DFT results

When a neutral Pt-on-Ag antisite in MnPt2Ag (P4/mmm) (32-atom cell, from the pure elements) is calculated with r²SCAN, the ΔE<sub>f</sub> is -0.02 eV.